Compound, Space group, System, Method, Remark, Result
the reaction Co(EtCp)* + O* → Co(cyclo[C(CHCH3)CHCHCHCH])* + OH* on Co(0001), -, -, optB88-vdW//rev-vdW-DF2, the same calculation in rev-vdW-DF2 missed its lab check, transition-state energy relative to the separately adsorbed reactants 1.09 eV
S atom loss from gaseous WSF to form WF, -, -, r²SCAN-D4//ωB97X-D3(BJ), not checked against measurements, bond dissociation energy D_0 5.78 eV
AlN, "P6_3mc, hexagonal", "ordered substitutional alloy with Sc occupying 1/4 of the Al sites, wurtzite-derived Al3ScN4 cell in P3m1, no net charge, (0001) planes fully occupied by scandium, shear loading along [-12-10] on (10-10), relaxed so that only the applied shear stress remains", r2SCAN meta-GGA, -, shear stress based on instantaneous area at a shear strain γ of 1.4% 1.50 GPa; shear stress based on instantaneous area at a shear strain γ of 3.5% 3.73 GPa; shear stress based on instantaneous area at a shear strain γ of 7% 7.16 GPa; shear stress based on instantaneous area at a shear strain γ of 10.5% 10.1 GPa; shear stress based on instantaneous area at a shear strain γ of 14% 12.2 GPa; shear stress based on instantaneous area at a shear strain γ of 17.5% 13.6 GPa
non-crystalline Al2O3 with 7.2 surface OH groups per square nanometer, -, "chlorotrimethylsilane adsorbed, supercell area of 1.11 nm²", r²SCAN+rVV10, not checked against measurements; one patch of a glass that a learned potential made; the slab has a lower form, molecular adsorption energy (negative if bound) -0.70 eV
cyclo[C(CH2CH3)(SiCl)CHCHCHCH]* → cyclo[C(CH2CH3)(Si)CHCHCHCH]* + Cl* on CsCl-type RuSi(110) with mixed Ru/Si termination, -, -, harmonic transition-state theory on optB88-vdW//rev-vdW-DF2, the same calculation in rev-vdW-DF2 missed its lab check on barriers, log10(k_f/s⁻¹) at 200 °C 4.8; log10(k_f/s⁻¹) at 300 °C 6.2; log10(k_f/s⁻¹) at 400 °C 7.2; log10 of the backward rate constant in site⁻¹ s⁻¹ at 300 °C and unit coverages 12.1
4H-SiC(0001) with 1 ML of OH (one atop each surface Si), -, "reaction O-H* + SiMe3(NMe2) → O-SiMe3* + HNMe2 (SiMe3(NMe2) = (dimethylamino)trimethylsilane), A = 0.98 nm², P = 10 Pa", transition-state theory on rev-vdW-DF2//r²SCAN+rVV10, this method missed its lab check on sticking probabilities; a higher saddle may lie on the way; on the hexagonally stacked one of this polytype's two terraces, "Arrhenius activation energy of the reaction from the adsorbed state at 250 °C 1.72 eV; log k (base 10, k in s⁻¹) for the surface reaction from the adsorbed state at 250 °C -7.9; log10 of the rate constant of the reverse reaction in s⁻¹ at 250 °C -7.6; log10 of the reaction probability per impingement at T = 250 °C -21.5"
bare wurtzite ZnO(10-10), -, "etch step CH3F(g) → CH3 (on 1 O) + F (on 2 Zn) (CH3F breaking its C-F bond), 1.34 nm² cell", r²SCAN+rVV10, not checked against measurements, E_ads of the reactant (negative if bound) -0.62 eV; energy of the product state with respect to the non-interacting reactants -1.59 eV
adsorbate-free Mo(110) surface, -, "ordered monolayer of the carboxylic acid C12H24O3 (R-COOH → RCOO* + ½ H2, R = 11-hydroxyundecyl), 3.58 × 10¹⁴ molecules/cm², 1 per cell", r²SCAN+rVV10 on rev-vdW-DF2 geometries, "this kind of calculation missed its lab check; such changes were mostly too negative; a carboxylate has bent over, and binds through its carbon too", work function shift ΔΦ on coating -0.87 eV